Simulation summary

Q: What does EAM (force field) give for PtAgCu3 (space group Cm, monoclinic)?
A: The isotropic shear modulus μ (Hill approximation) is 35.38 GPa, the aggregate Young's modulus Y (VRH) is 96.07 GPa, the Voigt-Reuss-Hill Poisson ratio ν_VRH is 0.358, the longitudinal sound velocity vl (polycrystalline) is 3.602 km/s, the transverse wave speed cT in a polycrystalline solid is 1.695 km/s and the Debye temperature derived from elastic moduli is 239.6 K.

Task: estimate the SevenNet-l3i5 (machine-learned potential) result for Hf2Sn2S7Se (space group Cm, monoclinic).
Answer: isotropic shear modulus μ (Hill approximation) 19.68 GPa, aggregate Young's modulus Y (VRH) 49.86 GPa, Voigt-Reuss-Hill Poisson ratio ν_VRH 0.267, longitudinal sound velocity vl (polycrystalline) 3.489 km/s, transverse wave speed cT in a polycrystalline solid 1.968 km/s and Debye temperature derived from elastic moduli 224.6 K

Task: estimate the SevenNet-0 (machine-learned potential) result for CdZn3O4 (space group Cm, monoclinic).
Answer: isotropic shear modulus μ (Hill approximation) 31.93 GPa, aggregate Young's modulus Y (VRH) 88.09 GPa, Voigt-Reuss-Hill Poisson ratio ν_VRH 0.379, longitudinal sound velocity vl (polycrystalline) 5.349 km/s, transverse wave speed cT in a polycrystalline solid 2.359 km/s and Debye temperature derived from elastic moduli 333.2 K

Q: What does MACE-MPA-0 (machine-learned potential) give for Cr2SeTe (space group Pmn21)?
A: The isotropic shear modulus μ (Hill approximation) is 20.29 GPa, the aggregate Young's modulus Y (VRH) is 53.88 GPa, the Voigt-Reuss-Hill Poisson ratio ν_VRH is 0.328, the longitudinal sound velocity vl (polycrystalline) is 3.621 km/s, the transverse wave speed cT in a polycrystalline solid is 1.833 km/s and the Debye temperature derived from elastic moduli is 220.5 K.

Task: estimate the PET-MAD-S 1.6 (machine-learned potential) result for AuBe (space group P213).
Answer: isotropic shear modulus μ (Hill approximation) 53.11 GPa, aggregate Young's modulus Y (VRH) 142.3 GPa, C11 214.6 GPa, C12 115.2 GPa and C44 55.49 GPa

Q: What does GGA-PBEsol give for Ge3Si11 (space group R3m, rhombohedral)?
A: The isotropic shear modulus μ (Hill approximation) is 59.93 GPa, the aggregate Young's modulus Y (VRH) is 145.5 GPa, the C11 is 173.0 GPa, the C12 is 46.09 GPa and the C13 is 36.18 GPa.

Task: estimate the PET-OMat-S (machine-learned potential) result for Mn3Fe3Ga2 (space group C2/m).
Answer: isotropic shear modulus μ (Hill approximation) 61.50 GPa, aggregate Young's modulus Y (VRH) 161.2 GPa, Voigt-Reuss-Hill Poisson ratio ν_VRH 0.311, longitudinal sound velocity vl (polycrystalline) 5.281 km/s, transverse wave speed cT in a polycrystalline solid 2.768 km/s and Debye temperature derived from elastic moduli 400.4 K

Q: What does MACE-MPA-0 (machine-learned potential) give for Ni3HgC (space group Pm-3m)?
A: The isotropic shear modulus μ (Hill approximation) is 62.85 GPa, the aggregate Young's modulus Y (VRH) is 168.6 GPa, the C11 is 270.4 GPa, the C12 is 131.1 GPa and the C44 is 58.68 GPa.

Q: What does PET-OMat-S (machine-learned potential) give for fluorite-type PtIn2?
A: The isotropic shear modulus μ (Hill approximation) is 22.58 GPa, the aggregate Young's modulus Y (VRH) is 62.32 GPa, the C11 is 112.7 GPa, the C12 is 73.48 GPa, the C44 is 24.83 GPa and the Voigt-Reuss-Hill Poisson ratio ν_VRH is 0.380.

Q: What does PET-OMat-S+D3(BJ) (machine-learned potential) give for TiPtSi (space group F-43m, cubic)?
A: The isotropic shear modulus μ (Hill approximation) is 74.07 GPa, the aggregate Young's modulus Y (VRH) is 194.2 GPa, the C11 is 242.6 GPa, the C12 is 135.8 GPa, the C44 is 92.16 GPa and the Voigt-Reuss-Hill Poisson ratio ν_VRH is 0.311.

Task: estimate the PET-OMat-S (machine-learned potential) result for NaBiSeTe (space group P3m1, trigonal).
Answer: isotropic shear modulus μ (Hill approximation) 4.23 GPa, aggregate Young's modulus Y (VRH) 11.74 GPa, C11 35.51 GPa, C12 32.54 GPa, C13 12.71 GPa and C33 12.57 GPa

Task: estimate the LDA result for K2TaNbO6 (space group P4/mmm, tetragonal).
Answer: isotropic shear modulus μ (Hill approximation) 129.4 GPa, aggregate Young's modulus Y (VRH) 322.5 GPa, C11 471.5 GPa, C12 81.73 GPa and C13 81.66 GPa

Q: What does MEAM (force field) give for Fe2Co3Ni3 (space group Pmmm)?
A: The isotropic shear modulus μ (Hill approximation) is 91.37 GPa and the aggregate Young's modulus Y (VRH) is 238.8 GPa.

Task: estimate the PET-MAD-S 1.6 (machine-learned potential) result for ZrTaGe2 (space group Pmmm, orthorhombic).
Answer: isotropic shear modulus μ (Hill approximation) 58.55 GPa and aggregate Young's modulus Y (VRH) 152.7 GPa

Task: estimate the PET-OMAD-S (machine-learned potential) result for Sc3In2GaN6 (space group P3m1, trigonal).
Answer: isotropic shear modulus μ (Hill approximation) 112.1 GPa, aggregate Young's modulus Y (VRH) 280.9 GPa, C11 362.2 GPa, C12 122.0 GPa, C13 90.41 GPa and C33 375.2 GPa

Task: estimate the PET-MAD-S 1.6 (machine-learned potential) result for CuGa2GeN4 (space group P-6m2, hexagonal).
Answer: isotropic shear modulus μ (Hill approximation) 77.53 GPa, aggregate Young's modulus Y (VRH) 205.2 GPa, C11 359.9 GPa, C12 223.4 GPa, C13 94.57 GPa and C33 265.7 GPa